Simulation summary

Compound, System, Method, Remark, Result
pristine (110) surface of rutile TiO2, "ordered monolayer of the carboxylic acid C12H25NO2 (R-COOH → RCOO* + H*, R = 11-aminoundecyl, H* on a surface anion)", rev-vdW-DF2, "not checked against measurements; sensitive to the slab's thickness; a small difference, which magnifies errors; at one density or more, not every molecule is bonded to the surface; at one density or more, protons moved, so the layer isn't quite the equation's product", reaction energy per additional molecule as coverage goes from 3.49 to 5.23 nm⁻² (negative if favourable) -1.8 eV
pristine (110) surface of rutile SnO2, "ordered monolayer of the phosphonic acid C11H23O3P (R-PO(OH)2 → RPO3H* + H*, R = undec-10-enyl, H* on a surface anion)", BEEF-vdW on rev-vdW-DF2 geometries, "not checked against measurements; sensitive to the slab's thickness; a small difference, which magnifies errors; at one density or more, not every molecule is bonded to the surface; at one density or more, protons moved, so the layer isn't quite the equation's product; at one density or more, a proton has passed between the heads, so the equation gives their average form", reaction energy per additional molecule as coverage goes from 3.11 to 4.66 nm⁻² (negative if favourable) -0.9 eV
bare Cu(100), "ordered monolayer of the phosphonic acid C12H11O3P (R-PO(OH)2 → RPO3H* + ½ H2, R = biphenyl-4-yl)", BEEF-vdW on rev-vdW-DF2 geometries, "not checked against measurements; a small difference, which magnifies errors", reaction energy per additional molecule as coverage goes from 3.94 to 4.51 nm⁻² (negative if favourable) 0.0 eV
clean wurtzite ZnO(10-10), "ordered monolayer of the sulfonic acid C18H38O3S (R-SO3H → RSO3* + H*, R = octadecyl, H* on a surface anion)", BEEF-vdW on rev-vdW-DF2 geometries, "not checked against measurements; a small difference, which magnifies errors", reaction energy per additional molecule as coverage goes from 2.39 to 2.98 nm⁻² (negative if favourable) -4.0 eV; reaction energy per additional molecule as coverage goes from 2.98 to 3.98 nm⁻² (negative if favourable) -2.9 eV
bare (10-10)-oriented AlN surface, "ordered monolayer of the carboxylic acid C5H10O2 (R-COOH → RCOO* + H*, R = butyl, H* on a surface anion)", r2SCAN+rVV10 on rev-vdW-DF2 geometries, "not checked against measurements; a small difference, which magnifies errors", reaction energy per additional molecule as coverage goes from 2.59 to 3.24 nm⁻² (negative if favourable) -5.1 eV; reaction energy per additional molecule as coverage goes from 3.24 to 4.32 nm⁻² (negative if favourable) -2.6 eV
Al(111) (clean surface), "ordered monolayer of the carboxylic acid C9H18O2 (R-COOH → RCOO* + ½ H2, R = octyl)", rev-vdW-DF2, "not checked against measurements; a thicker slab binds a little more weakly; a small difference, which magnifies errors", reaction energy per additional molecule as coverage goes from 3.63 to 4.15 nm⁻² (negative if favourable) -2.4 eV; reaction energy per additional molecule as coverage goes from 4.15 to 4.84 nm⁻² (negative if favourable) -2.0 eV
adsorbate-free monoclinic ZrO2(-111) surface, "ordered monolayer of the amine C6H7N (R-NH2 → RNH2*, R = phenyl)", rev-vdW-DF2, "not checked against measurements; a small difference, which magnifies errors", reaction energy per additional molecule as coverage goes from 2.25 to 4.51 nm⁻² (negative if favourable) -0.8 eV
"bare tetragonal SrTiO3(001), SrO-ended", "ordered monolayer of the thiol C6H6S (R-SH → RS* + H*, R = phenyl, H* on a surface anion)", r2SCAN+rVV10 on rev-vdW-DF2 geometries, "not checked against measurements; a small difference, which magnifies errors; at one density or more, protons moved, so the layer isn't quite the equation's product", reaction energy per additional molecule as coverage goes from 3.30 to 4.95 nm⁻² (negative if favourable) -1.1 eV
adsorbate-free monoclinic HfO2(-111) surface, "ordered monolayer of the thiol C6HF5S (R-SH → RS* + H*, R = pentafluorophenyl, H* on a surface anion)", BEEF-vdW on rev-vdW-DF2 geometries, "not checked against measurements; a small difference, which magnifies errors; at one density or more, protons moved, so the layer isn't quite the equation's product", reaction energy per additional molecule as coverage goes from 2.29 to 3.44 nm⁻² (negative if favourable) -0.4 eV
Pt(111) (clean surface), "ordered monolayer of the phosphonic acid C4H11O3P (R-PO(OH)2 → RPO3* + H2, R = butyl)", r2SCAN+rVV10 on rev-vdW-DF2 geometries, "not checked against measurements; a small difference, which magnifies errors", reaction energy per additional molecule as coverage goes from 3.75 to 4.28 nm⁻² (negative if favourable) -0.6 eV; reaction energy per additional molecule as coverage goes from 4.28 to 5.00 nm⁻² (negative if favourable) -0.2 eV
bare (110)-oriented NiAl surface, "ordered monolayer of the thiol C6H5F9S (R-SH → RS* + ½ H2, R = 1H,1H,2H,2H-perfluorohexyl)", optB88-vdW on rev-vdW-DF2 geometries, "not checked against measurements; a small difference, which magnifies errors", reaction energy per additional molecule as coverage goes from 2.47 to 2.89 nm⁻² (negative if favourable) -1.8 eV; reaction energy per additional molecule as coverage goes from 2.89 to 3.46 nm⁻² (negative if favourable) -2.0 eV
Co(0001) (clean surface), "ordered monolayer of the carboxylic acid C19H38O2 (R-COOH → RCOO* + ½ H2, R = octadecyl)", r2SCAN+rVV10 on rev-vdW-DF2 geometries, "not checked against measurements; a small difference, which magnifies errors", reaction energy per additional molecule as coverage goes from 3.81 to 4.76 nm⁻² (negative if favourable) -2.6 eV; reaction energy per additional molecule as coverage goes from 4.76 to 5.44 nm⁻² (negative if favourable) -2.8 eV
Ag(111) (clean surface), "ordered monolayer of the phosphonic acid C12H27O3P (R-PO(OH)2 → RPO3H* + ½ H2, R = dodecyl)", rev-vdW-DF2, "not checked against measurements; a small difference, which magnifies errors", reaction energy per additional molecule as coverage goes from 3.47 to 3.97 nm⁻² (negative if favourable) -2.5 eV; reaction energy per additional molecule as coverage goes from 3.97 to 4.63 nm⁻² (negative if favourable) -1.4 eV
Au(111) (clean surface), "ordered monolayer of the thiol C11H22S (R-SH → RS* + ½ H2, R = undec-10-enyl)", optB88-vdW on rev-vdW-DF2 geometries, "not checked against measurements; without the metal adatoms that real thiolates bind; without the herringbone reconstruction; a small difference, which magnifies errors", reaction energy per additional molecule as coverage goes from 3.92 to 4.58 nm⁻² (negative if favourable) -2.0 eV; reaction energy per additional molecule as coverage goes from 4.58 to 5.49 nm⁻² (negative if favourable) -0.7 eV
adsorbate-free α-Al2O3(0001), "ordered monolayer of the carboxylic acid C19H38O2 (R-COOH → RCOO* + H*, R = octadecyl, H* on a surface anion)", rev-vdW-DF2, "not checked against measurements; a small difference, which magnifies errors", reaction energy per additional molecule as coverage goes from 2.56 to 3.41 nm⁻² (negative if favourable) -4.2 eV
bare Re(0001), "ordered monolayer of the amine C8H19N (R-NH2 → RNH2*, R = octyl)", rev-vdW-DF2, "not checked against measurements; a small difference, which magnifies errors", reaction energy per additional molecule as coverage goes from 3.81 to 4.36 nm⁻² (negative if favourable) -0.7 eV; reaction energy per additional molecule as coverage goes from 4.36 to 5.08 nm⁻² (negative if favourable) -1.2 eV
pristine (110) surface of rutile GeO2, "ordered monolayer of the thiol C6H6S (R-SH → RS* + H*, R = phenyl, H* on a surface anion)", r2SCAN+rVV10 on rev-vdW-DF2 geometries, "not checked against measurements; sensitive to the slab's thickness; a small difference, which magnifies errors; at one density or more, not every molecule is bonded to the surface; at one density or more, protons moved, so the layer isn't quite the equation's product", reaction energy per additional molecule as coverage goes from 3.74 to 4.20 nm⁻² (negative if favourable) -1.1 eV
bare (110)-oriented RuAl surface, "ordered monolayer of the thiol C7H8S (R-SH → RS* + ½ H2, R = benzyl)", optB88-vdW on rev-vdW-DF2 geometries, "not checked against measurements; r2SCAN+rVV10's magnetism here may be an artefact; a small difference, which magnifies errors; at one density or more, a ring has leant over, and binds through its carbons", reaction energy per additional molecule as coverage goes from 3.19 to 3.99 nm⁻² (negative if favourable) -2.2 eV
bare (10-10)-oriented GaN surface, "ordered monolayer of the alcohol C18H38O (R-OH → RO* + H*, R = octadecyl, H* on a surface anion)", BEEF-vdW on rev-vdW-DF2 geometries, "not checked against measurements; a small difference, which magnifies errors", reaction energy per additional molecule as coverage goes from 2.43 to 3.04 nm⁻² (negative if favourable) -3.5 eV; reaction energy per additional molecule as coverage goes from 3.04 to 4.06 nm⁻² (negative if favourable) -3.7 eV
bare (100)-oriented TiN surface, "ordered monolayer of the phosphonic acid C11H23O3P (R-PO(OH)2 → RPO3H* + ½ H2, R = undec-10-enyl)", optB88-vdW on rev-vdW-DF2 geometries, "not checked against measurements; a small difference, which magnifies errors", reaction energy per additional molecule as coverage goes from 3.20 to 3.74 nm⁻² (negative if favourable) -5.2 eV; reaction energy per additional molecule as coverage goes from 3.74 to 4.48 nm⁻² (negative if favourable) -4.1 eV
clean β-Ga2O3(010), "ordered monolayer of the phosphonic acid C8H19O3P (R-PO(OH)2 → RPO3H* + H*, R = octyl, H* on a surface anion)", r2SCAN+rVV10 on rev-vdW-DF2 geometries, "not checked against measurements; the uncoated surface has a lower, rebuilt form; a small difference, which magnifies errors; at one density or more, protons moved, so the layer isn't quite the equation's product; at one density or more, includes a rearrangement of the surface", reaction energy per additional molecule as coverage goes from 1.46 to 2.91 nm⁻² (negative if favourable) -4.0 eV; reaction energy per additional molecule as coverage goes from 2.91 to 4.37 nm⁻² (negative if favourable) -2.9 eV
bare MgO(100), "ordered monolayer of the carboxylic acid C13H26O2 (R-COOH → RCOO* + H*, R = dodecyl, H* on a surface anion)", rev-vdW-DF2, "not checked against measurements; a small difference, which magnifies errors", reaction energy per additional molecule as coverage goes from 3.25 to 3.79 nm⁻² (negative if favourable) -2.4 eV; reaction energy per additional molecule as coverage goes from 3.79 to 4.55 nm⁻² (negative if favourable) -2.9 eV
Ta(110) (clean surface), "ordered monolayer of the carboxylic acid C13H26O2 (R-COOH → RCOO* + ½ H2, R = dodecyl)", optB88-vdW on rev-vdW-DF2 geometries, "not checked against measurements; a small difference, which magnifies errors; at one density or more, a carboxylate has bent over, and binds through its carbon too", reaction energy per additional molecule as coverage goes from 3.72 to 4.35 nm⁻² (negative if favourable) -3.4 eV; reaction energy per additional molecule as coverage goes from 4.35 to 5.21 nm⁻² (negative if favourable) -3.5 eV
bare (110)-oriented RuO2 surface, "ordered monolayer of the carboxylic acid C7H6O2 (R-COOH → RCOO* + H*, R = phenyl, H* on a surface anion)", r2SCAN+rVV10 on rev-vdW-DF2 geometries, "not checked against measurements; r2SCAN+rVV10's magnetism here may be an artefact; a small difference, which magnifies errors; at one density or more, without spin, though the layer may be magnetic", reaction energy per additional molecule as coverage goes from 2.55 to 3.40 nm⁻² (negative if favourable) -1.7 eV
Si(110) with every atop Si site capped by one H atom, "ordered monolayer of the alkyne C12H5F17 (Si-H* + R-C≡CH → Si-CH=CHR*, R = 1H,1H,2H,2H-perfluorodecyl)", rev-vdW-DF2, "not checked against measurements; a small difference, which magnifies errors", reaction energy per additional molecule as coverage goes from 2.39 to 3.19 nm⁻² (negative if favourable) -2.6 eV